Compound  Space group  Case  Theory  Remark  Result  experiment
Fe2CoPd3Ni2  R3m  6 GPa  PBEsol  -  total magnetic moment per atom 1.2 μB per atom  -
ScZn3AlO6  R3m  -  PBEsol  -  computed lowest direct band-gap energy E_dir 2.041 eV  -
Ni2CoCuSn4  P-3m1  -  r2SCAN  -  elastic constant C33 204.6 GPa; elastic constant C44 76.49 GPa; Poisson's ratio (Voigt–Reuss–Hill average) 0.301; polycrystalline longitudinal sound velocity 4.716 km s⁻¹; polycrystalline shear wave velocity 2.517 km s⁻¹; elastic Debye temperature θ_D 323.7 K  -
Ir2NiCuAl2  P4mm  -2.4% uniaxial strain along [110]  LDA  -  computed band gap 0.0 eV  -
Ca2Ir3Pb  R-3m  -  MACE-MPA-0 (machine-learned potential)  -  K_0 115 GPa  -
Cs2InCl5  P4/mmm  uniaxial [100] strain of -0.5%  r2SCAN  -  electron band mass 0.65 m0  -
Cu9In2Ge  P4/mmm  -  HSE06  -  N(E) within ~0.4 eV of E_F 0.256 states/eV per atom  -
MgHfN2  P3m1  (11-20) in-plane biaxial strain of -1%  rMGGAC  -  computed band gap 3.0 eV  -
MnRhNiAl  Pmmm  -  LDA  -  N(E) within ~0.2 eV of E_F 0.411 states/eV per atom; mean Fermi velocity ⟨v_F⟩ 4.371 10⁵ m/s; degree of spin polarisation around E_F 4.91 %; G_VRH 74.57 GPa; Young's modulus (Voigt–Reuss–Hill average) 199.9 GPa; maximum spin magnetic moment on a single atom 3.370 μ_B  -
VNb2Cr2N5  Imm2  -  MACE-MPA-0 (machine-learned potential)  -  ΔE_f -0.7 eV/atom  -
TiNb2Si2  P4/mbm  (001) in-plane biaxial strain of -2.25%  PET-OMat-S (machine-learned potential)  -  E_strained − E_unstrained 16.82 meV atom⁻¹; average in-plane stress (σ_xx + σ_yy)/2 (tensile > 0) -7.737 GPa  -
ZnNi5  P-62m  -  LDA  -  N(E) within ~0.2 eV of E_F 1.556 states/eV per atom; degree of spin polarisation around E_F -62.67 %; maximum spin magnetic moment on a single atom 0.372 μ_B  -
ScInAl2N4  P3m1  -1% uniaxial strain along [0001]  GW (G0W0 from PBEsol)  -  computed band gap 2.9 eV  -
Ba2SiSSe3  P21/m  -  r2SCAN  -  cell volume per atom 30 Å³ per atom  -
In7Te  Fm-3m  -0.8% uniaxial strain along [111]  PBEsol  -  computed band gap 0.0 eV  -
CsNa2As  Fm-3m  -  HSE06  -  computed lowest direct band-gap energy E_dir 1.187 eV; directional harmonic mean hole mass ⟨1/m_h*⟩⁻¹ 0.265 m0  -
ReMoPAs3  Cm  -  HSE06  -  N(E) within ~0.2 eV of E_F 0.384 states/eV per atom  -
Cs2PtTeO6  P-3m1  -  r²SCAN-L  -  cell volume per atom 19 Å³ per atom  -
Hf4CrN5  R-3m  -  PBEsol  -  N(E) within ~0.2 eV of E_F 0.292 states/eV per atom; degree of spin polarisation around E_F -19.54 %; maximum spin magnetic moment on a single atom 1.724 μ_B  -
CoAg2CuSn4  P3m1  -  HISS  -  N(E) within ~0.2 eV of E_F 0.305 states/eV per atom  -
MgCo2BiO6  R3  12 GPa  r2SCAN  -  cell length a 5.115 Å; length of lattice vector c 12.58 Å; density 7.815 g cm⁻³; mean nearest-neighbour distance 1.917 Å; shortest Bi–neighbor distance in the first coordination shell 2.167 Å; distance from Bi to its farthest first-shell neighbor 2.331 Å  -
MgCdZn2Se2S2  Cm  -  PET-OMat-S+D3(BJ) (machine-learned potential)  -  K_0 59 GPa  -
CsRb2RhO4  I-4m2  -  LAK  -  maximum spin magnetic moment on a single atom 0.890 μ_B  -
HfPd2O6  P-31m  -  PBEsol  -  electron band mass 0.55 m0  -
Cu2InGaO4  R-3m  -  HSE06  -  computed band gap 1.9 eV  -
Y9ZnGa2  Cmmm  -  r2SCAN  -  ΔE_f -0.3 eV/atom  -
La2CrRu3P4  P-4m2  -  HSE06  doubtful  computed band gap 0.0 eV  -
YLuC3N6  R3  in the LuScC3N6 lattice  HSE06  -  mean nearest-neighbour distance 1.403 Å; average Y-site bond length (6 nearest neighbors) 2.304 Å  -
ZrPt8  I4/mmm  -  r²SCAN-L  -  ΔE_f -0.5 eV/atom  -
Li3MgRu4Zn4  Cm  -  r2SCAN  -  N(E) within ~0.4 eV of E_F 0.455 states/eV per atom  -
rock-salt TlCl  Fm-3m  +2% biaxial strain in the (110) plane  PBEsol  -  lowest zone-centre optic mode frequency (negative when imaginary) 59.17 cm^-1; average ε_∞ 4.564; orientationally averaged refractive index in the long-wavelength limit 2.136  unstrained TlCl (Pm-3m): electronic permittivity = 5.1 (square of refractive index); unstrained TlCl (cubic, Pm-3m): refractive index = 2.247 (at 589 nm)
TiRu2Ni  P4/mmm  on the lattice of WRu2Ni  r2SCAN  -  N(E) within ~0.2 eV of E_F 0.956 states/eV per atom; mean Fermi velocity ⟨v_F⟩ 4.044 10⁵ m/s; G_VRH 95.09 GPa; Young's modulus (Voigt–Reuss–Hill average) 251.2 GPa; elastic constant C11 334.2 GPa; elastic constant C12 158.1 GPa  -